First-principles data

KCuVN2 [P-4m2], +2% [110] uniaxial strain
functional: SevenNet-0 (machine-learned potential)
volume: 15.5 Å³/atom